W4P4Se5S6 (P3) by HSE06 -> calculated minimum direct band gap 2.21 eV
monoclinic OsFeP8 (C2) by HSE06 -> calculated minimum direct band gap 1.91 eV
NaGaTe2 (I4/mcm) by HSE06+D3 -> calculated minimum direct band gap 0.91 eV, mass per unit volume 5.51 g/cm³
rhombohedral Mg4CaSb2Te2 (R-3m) by rev-vdW-DF2 -> calculated minimum direct band gap 1.61 eV